First-principles data

Compound & Symmetry & System & Theory & Formation energy [eV/atom] \\
\hline
IrBe4Cd3Sn8P16 & I-4 & - & r²SCAN & -0.18 \\
Zr8ON2 & C2/m & - & r²SCAN & -1.30 \\
ZnHfN2 & R-3m & no spin & r²SCAN & -1.07 \\
Zr15TcO32 & P1 & - & r²SCAN & -3.60 \\